Simulation summary

Within DFT (r2SCAN), ScRhPtSn (F-43m) is found to have a Fermi-level DOS including spin-orbit effects of 0.56 per eV per atom.

As1 Pt4 Si2 Sr2 (I-4m2) was studied in DFT (r2SCAN), where its unscreened Drude plasma energy equals 2.87 eV, its lowest of the three principal unscreened plasma energies equals 1.88 eV, its lowest volume plasmon energy Ep equals 14.26 eV, its quasi-static Q_LSPR (−ε1/ε2) at 633 nm equals 0.12, its solar absorptance αs (opaque) equals 47 % and its daylight transmittance of a 10 nm film equals 35 %.

Within DFT (r2SCAN), Au1 La1 Zn2 (F-43m) is found to have a Fermi-level DOS including spin-orbit effects of 0.42 per eV per atom.

Within r²SCAN+rVV10, I3 In1 K2 (Immm) is found to have a calculated minimum direct energy gap of 2.88 eV and a calculated band gap including spin-orbit coupling of 2.76 eV.

Within r²SCAN+rVV10, Cs1 Rb1 S1 Se1 Si1 Te1 (C2/m) is found to have a hole mass along the b-axis of 0.96 m₀, a hole effective mass mh* at 13° from the (001) normal of 1.3 m₀ and a hole effective mass at 13 degrees from the crystallographic a direction of 2.8 m₀.

Ag1 Mg1 Pd3 (C2/c) was studied in DFT (r2SCAN), where its Re(ε) at 633 nm equals -6.4 and its ε2 at 633 nm equals 17.

Fe3 Se8 Ta2 (Pbam) was studied in DFT (r2SCAN), where its absolute local spin moment on Fe including SOC equals 2.38 Bohr magnetons, its absolute local spin moment on Ta including SOC equals 0.20 Bohr magnetons and its total ms (with SOC) equals 6.22 μB per formula unit.

Hf4 N4 Ta1 (I4/m) was studied in DFT (r2SCAN), where its CIE L* equals 82, its color coordinate a* equals -2, its CIELAB b* equals 5 and its CIELAB chroma equals 5.

BaMg2S3 (Immm) was studied in DFT (r2SCAN), where its B/G equals 1.77, its longitudinal speed of sound equals 5.51 km/s, its shear-wave speed cs equals 3.13 km/s, its vm equals 3.48 km/s, its θD equals 364 K and its amorphous limit of the lattice thermal conductivity equals 0.81 W/(m·K).

As2 Cs1 K2 Rb3 (P3m1) was studied in r²SCAN+rVV10, where its minimum potassium–arsenic bond distance d_min equals 3.38 angstrom, its minimum rubidium–arsenic bond distance d_min equals 3.57 angstrom, its nearest-neighbour Rb–Rb distance equals 3.64 angstrom and its minimum cesium–rubidium bond distance d_min equals 3.65 angstrom.

Al2 Ba1 Ge2 (Pnma) was studied in DFT (r2SCAN), where its ωp equals 0.75 eV, its rms band velocity at the Fermi level equals 3.15 ×10⁵ m/s, its ρ0λ product equals 291 ×10⁻¹⁶ Ω m², its ħω_p,min equals 0.43 eV, its maximum Drude plasma frequency equals 1.03 eV and its electrical resistivity times electron mean free path (ρ·λ) for transport along the best axis equals 169 ×10⁻¹⁶ Ω m².

Al1 Au3 Y2 Zn4 (P-4m2) was studied in DFT (r2SCAN), where its minimum gold–zinc bond distance d_min equals 2.52 angstrom, its minimum zinc–aluminum bond distance d_min equals 2.58 angstrom and its minimum yttrium–zinc bond distance d_min equals 3.09 angstrom.

Within DFT (r2SCAN), Ti2V4Ga3C3 (C2/c) is found to have a heat of formation of -0.7 eV atom⁻¹.

La1 Ni1 Sb2 (I4/mmm) was studied in DFT (r2SCAN), where its mean La Bader volume equals 22.7 Å3, its mean Ni Bader volume equals 14.7 Å3 and its mean Sb Bader volume equals 30.6 Å3.

Within DFT (r2SCAN), Mo1 Nb2 W1 (F-43m) is found to have a CIE L* of 81, a color coordinate a* of 1, a CIELAB b* of 0.00 and a CIELAB chroma of 1.

Within DFT (r2SCAN), Cr2 Ni1 Se4 (C2/m) is found to have a splitting between the top valence band and the next same-spin band of 0.03 eV.